Computed values

r²SCANh run on Zn8Ga15TiO32 in R-3m, No. 166 (remark: the magnetic order is undecided) finished: largest site-resolved magnetic moment = 0.71 μ_B, net magnetization = 0.02 T
the study of doping limits (r²SCAN+rVV10, against HSE06's band edges) run on Cd3BeSe4 in P-43m, No. 215 finished: n-type doping limit below the CBM = -0.28 eV, VBM-referenced Fermi energy at the hole-doping limit = -0.16 eV, min(n-type doping limit below CBM, p-type doping limit above VBM) = -0.28 eV
r²SCAN+U run on Rb2LiFeF6 in Fm-3m, No. 225 finished: bulk elastic modulus = 50 GPa
DFT (r2SCAN) run on Cr6Ni16Si7 in Fm-3m, No. 225 finished: largest site-resolved magnetic moment = 3.31 μ_B, net magnetization = 0.29 T, magnitude of the spin polarisation of the Fermi-level density of states = 13 %, energy of the lowest non-ferromagnetic order relative to the ferromagnetic state = -212 meV per magnetic atom
DFT (r2SCAN) run on ThGeO4 in I41/amd, (310) surface finished: surface energy per unit area = 1.07 J m-2
DFT (r2SCAN) run on CaMo5O8 in P21/c, No. 14, (011) face finished: molecular H2 adsorption energy (DFT, r2SCAN) = -0.19 eV
DFT (r2SCAN) run on Zr3TlS in Cmcm, No. 63 finished: ρ_calc = 7.98 g/cm3, energy above the convex hull of competing phases = 9 meV/atom, E_coh per atom = 5.29 eV/atom, DOS at EF = 0.65 per eV per atom
DFT (r2SCAN) run on L12 Pd3Sn in Pm-3m, No. 221 finished: magnetization M = 0.00 Bohr magnetons per atom
DFT (r2SCAN) run on Rb4HgP2 in R-3m, No. 166 finished: bulk elastic modulus = 16 GPa
DFT (r2SCAN) run on Ta3GaC in Cmcm, No. 63, (010) face, slab: large finished: ΔE_OH* (r2SCAN) = -1.586 eV
DFT (r2SCAN) run on pseudobrookite-type trititanium pentaoxide, (001) face, slab: large finished: fluorine adsorption energy calculated with the r²SCAN functional = -2.31 eV
the study of a defect in DD-RSH-CAM (with r²SCAN+rVV10's lattice and size correction) run on HgCdTe2 in P-4m2, No. 115, Hg on the Te site (Hg_Te) finished: donor ionisation energy EC − ED calculated with DD-RSH-CAM = 0.14 eV, DD-RSH-CAM energy separation between the deepest defect level and the nearer of the VBM and CBM = 0.14 eV